ZnAg₂SiO₄ [Pc, #7] by r2SCAN meta-GGA -> theoretical bandgap 1.05 eV